Simulation summary

1. CaLaAuZn in F$\bar{4}$3m: SOGGA softest optical mode frequency at q = 0 (negative if unstable) 62.72 cm⁻¹